Calculated properties

A surface Ru atom (bonded to H and 9 Ru; 1.2 Å below the adsorbate-free surface's top heavy atom) beside intact adsorbed SiMe3(NMe2) on Ru(0001) with one hcp-bound O atom per four top-layer Ru atoms (2×2 periodicity) (surface coverage 0.99 nm⁻²) was studied in RPBE ΔSCF on r2SCAN+rVV10 geometries (remark: its lab check passed, but had no case like this), where its EB(Ru 3d5/2) (EF = 0, calibrated to one experimental line) equals 279.58 eV and its Ru 3d5/2 binding energy shift relative to the substrate peak equals -0.42 eV.